Calculations on the (11-20) surface of Mg3BN3 [P63/mmc, no. 194] (Mg3BN3 termination above Mg3BN3, from the bulk band edges) with r²SCAN yield an electron affinity of 2.50 eV.
Calculations on the (110) surface of TiPbO3 [P2/c, no. 13] (O termination above PbTi, from the bulk band edges) with r²SCAN yield an electron affinity of 3.23 eV.
With r²SCAN, we obtain for the (21-34) surface of alpha-NaFeO2-type SrHfN2 [R-3m] (ending in SrHfN2 over SrHfN2, from the bulk band edges) an electron affinity of 2.28 eV.
With HSE, we obtain for the (103) surface of SnCdAg2Se4 [I-42m, no. 121] (Ag termination above Se, from the bulk band edges) an electron affinity of 5.08 eV.
With r2SCAN+rVV10, we obtain for the (0001) surface of PbSb2Te4 [R-3m, no. 166] (Te termination above Sb, from the bulk band edges) an electron affinity of 4.33 eV.
Calculations on the (010) surface of MgNaF3 [Pnma, no. 62] (F termination above Mg, from the bulk band edges) with HSE yield an electron affinity of 0.31 eV.
With HSE, we obtain for the (101) surface of CaSrSi [Pnma, no. 62] (SrSi termination above Sr, from the bulk band edges) an electron affinity of 2.18 eV.
With r²SCAN, we obtain for the (011) surface of Y15LaO24 [C2, no. 5] (3 O termination above 6 O, from the bulk band edges) an electron affinity of 1.48 eV.